* non-crystalline Al2O3 carrying 7.2 OH per nm² of surface, surface O atom (bonded to H and 2 Al; donating an H bond to O; 2.5 Å below the adsorbate-free surface's top heavy atom) beside intact adsorbed TiF4, surface coverage 0.90 nm⁻²: r²SCAN on r²SCAN+rVV10 geometries (remark: one small patch, and a learned potential made the glass; the surface is metastable, as it has a lower form; partly dissociated, with a bond stretched by over 18%; a bond of the surface opens) Bader charge of O (ground state) -1.56 e, Bader charge of O (with the core hole, counting its charge) -0.91 e
* the reaction Sc(Me-amd)* → Sc* + Me-amd* on Sc/Si-terminated ScSi(010) (axes c < a < b), Me-amd: N,N'-dimethylacetamidinate: rev-vdW-DF2 (remark: this method missed its lab check; the program warned about an electronic state) activation barrier from the adsorbed reactant 1.39 eV
* HNEt2 adsorbed on bare Mo(110), molecularly adsorbed at 0.89 per nm²: r²SCAN+rVV10 net Bader charge on the adsorbate -0.01 e, work function change on adsorption -1.12 eV
* amorphous InGaZnO4 of low density (5.24 g/cm³), H atom (of a hydroxyl; nearest O at 0.984 and 1.81 Å; its O has Ga at 1.85 Å (which has 4 O), Zn at 2.04 Å (3 O)) at interstitial H (charge -1; as a hydroxyl; nearest metals Ga at 2.3 Å, Zn at 2.6 Å, Ga at 2.7 Å, Ga at 3.0 Å and In at 3.6 Å): LAK on r²SCAN geometries (remark: such values missed their lab check, which had only other elements; a learned potential made the glass; metals trap two of the electrons, and in HSE06 such forms are almost never as stable as charge +1) quadrupole coupling C_Q of ²H 0.234 MHz, field-gradient asymmetry η 0.12
* Si(100)-(2×1), with one H on each dimer atom, etch step (*Si)2Si(OH)2 + H2O2(g) → (*Si)Si(OH)3 + *Si(OH) (H2O2 breaking the Si-Si back bond; once the site has reacted with 1 H2O), 1.18 nm² cell: rev-vdW-DF2//r²SCAN+rVV10 (remark: not checked against measurements) reaction energy (from the separated reactants to the product) -4.60 eV
* m-HfO2, La_{Hf}–H_{i} center, charge -1, spin 1/2, about C1 symmetry, nucleus: La with 7 O at 2.24 to 2.48 Å and 1 H at 2.83 Å, part of the defect, 3.51 Å from the atom with the most spin: hybrid DFT (HSE06) (remark: this charge is never the stable one) net spin on the atom (in its Voronoi cell) 0.003 electrons, net d spin on the atom (in its PAW sphere) 0.002 electrons
* the transition state for diffusion of C into the Pd(100) surface, 1.6 C atoms/nm², between its most stable site up to 2.15 Å deep and that 2.15 to 4.3 Å deep: rev-vdW-DF2 height of C above the clean surface's top atoms -2.44 Å, distance from C to the nearest Pd 1.86 Å, Bader charge of C -0.22 e
* amorphous In-Ga-Zn oxide (In:Ga:Zn = 3:2:1), O atom (bonded to 1 In and 2 Ga; to 2 Ga without the defect; 2.56 Å from the defect) at interstitial H (charge -1; as H on metal; nearest metals In at 1.7 Å, Zn at 2.8 Å, In at 3.1 Å, Ga at 3.2 Å and Ga at 3.2 Å): DFT (r2SCAN) (remark: not checked against measurements; a learned potential made the glass; usually not the lowest form at this charge; without the cell's charged background, about 0.2 eV higher per unit of positive charge; with the core hole its sign may differ) initial-state O 1s binding-energy shift (relative to its element's mean in the defect-free film) -0.34 eV, initial-state O 1s binding-energy shift (relative to the same atom without the defect) -0.33 eV
* 3-atom Rh cluster on α-cristobalite SiO2(101) at 4.9 F nm⁻², lowest-lying isomer found, unreacted with the support: r²SCAN+rVV10 (remark: this method missed its lab check; an atom lies within the surface; rests on an intact structure that is metastable against reacting with the surface; the flat form isn't level) binding energy per atom against isolated adatoms (positive if bound) 1.33 eV, energy to detach one atom as an isolated adatom 2.68 eV
* amorphous InGaZnO_x (In/Ga/Zn molar ratio 2/1/1), 99 O atoms, quenched, defect-free, sample ID 7: DFT (r2SCAN) (remark: not checked against measurements; a learned potential made the glass) mean initial-state O 1s binding-energy shift (of the 3 bonded to 2 Ga and 1 Zn, relative to the mean of all) 0.08 eV, mean initial-state O 1s binding-energy shift (of the 3 bonded to 1 Ga and 2 Zn, relative to the mean of all) -0.18 eV, mean initial-state O 1s binding-energy shift (of the 18 bonded to 2 In and 1 Ga, relative to the mean of all) -0.07 eV, mean initial-state O 1s binding-energy shift (of the 8 bonded to 2 In, 1 Ga and 1 Zn, relative to the mean of all) 0.25 eV, mean initial-state O 1s binding-energy shift (of the 6 bonded to 2 In and 1 Zn, relative to the mean of all) -0.31 eV, mean initial-state O 1s binding-energy shift (of the 8 bonded to 3 In, relative to the mean of all) -0.25 eV
* bare Ir(111) surface, Ru atom (in C10H8Ru; bonded to 10 C, and to 2 Ir of the surface) of reacted RuCp2 (split into C10H8Ru (on Ir) and 2 × H (on Ir)), surface coverage 0.98 nm⁻²: RPBE ΔSCF on r²SCAN+rVV10 geometries (remark: its lab check passed, but had no case like this; its calibration, in a metal, may not carry over; other products may be lower; less sure for a transition metal in a compound) core-level Ru 3d5/2 binding energy (from the Fermi level, calibrated to one measured line) 280.68 eV
* the first transition state in the aqueous cleavage of the Zn-O bond of Zn(OH)(H2O)2-OZn(OH)(H2O)2 (a cluster model of an oxide of In, Ga, Zn or Sn, such as IGZO or ITO) by H2O2 (keeping its O-O bond), 3 further explicit waters, etchant at 1 mol/L, a path on which the metal first binds the new group; at this point: Zn-O forms and 2 H transfers: B3LYP-D4/C-PCM Zn-O distance (bond to the leaving group) 2.009 Å, magnitude of the imaginary frequency 745 cm-1, Zn-O distance (forming bond) 2.213 Å, angle between the forming bond and the bond to the leaving group 94 degrees
* pristine Cu(111), reaction HfCp(NMe2)3 → C11H22HfN3* + H* (by C-H scission; HfCp(NMe2)3 = (cyclopentadienyl)tris(dimethylamido)hafnium) at a full inhibitor layer of methanethiol (bound by MeSH → CH3S* + ½ H2; 6.1 per nm²), cell footprint 1.48 nm², gas pressure set to 10 Pa: transition-state theory on r²SCAN+rVV10 (remark: not checked against measurements; assumes that the H is carried off; other bonds change too; the inhibitors move aside, over an unknown barrier; with estimated vibrations) log10 of the net rate per site in s⁻¹, ignoring competing reactions (150 °C) -18.8, log10 of the net rate per site in s⁻¹, ignoring competing reactions (250 °C) -15.7, log10 of the net rate per site in s⁻¹, ignoring competing reactions (350 °C) -13.6
* TiSi2 (Cmcm), interstitial H: r²SCAN + defect scattering theory (remark: not checked against measurements) residual resistivity in the dilute limit (averaged over directions) 3.70 μΩ cm per at.%, residual resistivity in the dilute limit (along a) 2.66 μΩ cm per at.%, residual resistivity in the dilute limit (along b) 6.40 μΩ cm per at.%, residual resistivity in the dilute limit (along c) 2.03 μΩ cm per at.%
* missing oxygen atom in amorphous In-Ga-Zn oxide with In, Ga and Zn in the atomic ratio 1:3:2: DD-PBE0 (remark: a learned potential made the glass; not checked against measurements; in r2SCAN it would probably ionise first at most sites; a larger cell would probably lower r2SCAN's barrier at some sites) standard deviation over sites of the lowest single-hop barrier (charge 0, the vacancy moves) 0.45 eV
* gas-phase reaction Y(NEt2)3 + NH3 → Y(NH2)(NEt2)2 + HNEt2: PBE0-D3(BJ) (remark: not checked against measurements; the saddle lies below the separated products; the reactants first form a complex; the barrier from the reactants' complex may be much higher) activation enthalpy at 298 K (one step, from separated reactants) -59.6 kJ/mol, activation entropy at 298 K and 1 bar (one step, from separated reactants) -144 J/(mol K)